DFT results

| formula | case | method | remark | quadrupole coupling C_Q of ⁶⁷Zn [MHz] | field-gradient asymmetry η |
|---|---|---|---|---|---|
| amorphous GaZnO_x (Ga/Zn = 1/1) | Zn atom (bonded to 4 O; 3.50 Å from the defect) at interstitial H (charge +1; as a hydroxyl; nearest metals Ga at 2.4 Å, Zn at 2.5 Å, Ga at 2.6 Å, Zn at 3.1 Å and Zn at 3.1 Å) | r2SCAN | such values missed their lab check; a learned potential made the glass; includes a lasting rearrangement of the glass; the sign means little, as η is near 1 | -19.2 | 0.99 |
| amorphous GaZnO_x (Ga/Zn = 1/2) | Zn atom (with a share of the trapped electrons; neighbours O at 2.01, 2.02, 2.10 and 2.45 Å; nearest metal Zn at 2.61 Å; 1.61 Å from the defect) at an O vacancy (charge 0; the missing O was bonded to 4 Zn; nearest metals Zn at 1.5 Å, Zn at 1.6 Å, Zn at 1.9 Å, Zn at 2.2 Å and Zn at 3.1 Å) | HSE06 on r2SCAN geometries | such values missed their lab check; a learned potential made the glass | 26.8 | 0.22 |
| amorphous GaZnO_x (Ga/Zn = 1/5) | Zn atom (bonded to 4 O; 2.43 Å from the defect) at interstitial H (charge +1; as a hydroxyl; nearest metals Zn at 2.4 Å, Ga at 2.5 Å, Zn at 2.6 Å, Zn at 2.6 Å and Zn at 2.8 Å) | r2SCAN | such values missed their lab check; a learned potential made the glass; includes a lasting rearrangement of the glass | -23.2 | 0.69 |
| amorphous InZnO_x (In/Zn = 1/3) | Zn atom (bonded to 4 O; 2.95 Å from the defect) at an O vacancy holding one H (charge +1; as H on metal; the missing O was bonded to 4 Zn; nearest metals Zn at 1.9 Å, Zn at 2.0 Å, Zn at 2.0 Å, Zn at 3.0 Å and Zn at 3.5 Å) | r2SCAN | such values missed their lab check; a learned potential made the glass | 30.9 | 0.34 |